Compound & Symmetry & Case & Theory & Remark & Result \\
\hline
rhombohedral Al3FeY2 & R-3m, No. 166 & - & LDA (VWN) & - & calculated band gap 0.0 eV \\
Fe2Pt3 & R-3m & -1% biaxial strain in the (0001) plane & DFT (LDA) & - & calculated band gap 0.0 eV \\
tetragonal Zr2SrBaO6 & P4/mmm, No. 123 & +3.6% shear strain between [100] and [001] & DFT-PBEsol & doubtful: the result may have an error that comes from the set-up or the analysis & mean electron mass 0.48 m_e \\
InGaTe2 & P-3m1 & - & PET-OMAD-S+D3(BJ) (machine-learned potential) & without LO-TO splitting & top optical phonon 250 cm-1 \\
RbWO3 & Pm-3m & - & optB86b-vdW & - & density of states within about 0.2 eV of the Fermi level 0.214 states/eV per atom \\
orthorhombic CrMoLi4O8 & Amm2, No. 38 & -0.8% uniaxial strain along [010] & MACE-MPA-0 (machine-learned potential) & - & volume 12 Å³/atom \\
orthorhombic InCuAu & Cmcm, No. 63 & +2% biaxial strain in the (001) plane & DFT-PBE & - & longest distance from Cu to its first shell of neighbours 2.848 Å; strain normal to the (001) plane -2.132 % \\
monoclinic RuSTe & Cm, No. 8 & - & DFT-PBEsol & - & volume 20 Å³/atom \\
trigonal Al5InSb6 & P3m1, No. 156 & - & DFT-r2SCAN & - & calculated band gap 1.2 eV \\
rhombohedral MnSb2FeO6 & R3, No. 146 & - & SevenNet-l3i5 (machine-learned potential) & - & volume 13 Å³/atom \\
GaAl2Sb3 & Imm2 & - & DFT-PBEsol & - & bulk modulus 53 GPa \\
IrRhAl2 & P4/mmm & - & PET-OMat-S (machine-learned potential) & - & lowest optical phonon at the zone centre (negative if imaginary) 119.0 cm⁻¹ \\